First-principles data

unsupported (111) nanosheet comprising 5 cationic layers of orthorhombic Pbcn-HfO2, Miller indices referred to a 4.9 × 5.7 × 5.2 Å cell, NH substituted for O, 2 per 48 Å² surface cell on each side; one-shot HSE06 on r²SCAN+rVV10 orbitals and geometries (remark: not checked against measurements; it may have no barrier to the lower form; only metastable); surface energy (mean of both faces, relative to the crystal and free NH3 and H2O at 0 K): 2.1 J/m²; energy relative to the bulk monoclinic (P21/c) phase and free NH3 and H2O at 0 K: 690.6 meV per cation; energy change from the bare film (per O replaced by NH, taking up NH3 and giving off H2O, negative if favorable): 1.091 eV
a free-standing (100) film of 6 cation layers cut from polar orthorhombic (Pca21) Hf0.5Zr0.5O2, polar axis c, Hf and Zr in alternate planes, at +3% biaxial strain, bare; one-shot HSE06 on r²SCAN+rVV10 orbitals and geometries (remark: not checked against measurements; it may have no barrier to the lower form; only metastable); surface energy (mean of both faces, relative to the equally strained crystal): 1.6 J/m²; energy relative to the bulk monoclinic (P21/c) phase without strain: 610.6 meV per cation
polar o-phase (Pca21) ZrO2 (001) film with 2 layers of metal ions and vacuum on both sides, P ∥ c, 2 H2O(ads) per face and 1 H⁺ transferred (+ face → − face) per 27 Å² cell; PBEsol on r²SCAN+rVV10 geometries (remark: not checked against measurements); surface energy (mean of both faces, relative to the crystal and free H2O at 0 K): -0.3 J/m²; energy relative to the bulk monoclinic (P21/c) phase and free H2O at 0 K: -173.4 meV per cation; energy of the crystal that it was cut from relative to the bulk monoclinic (P21/c) phase: 52.3 meV per cation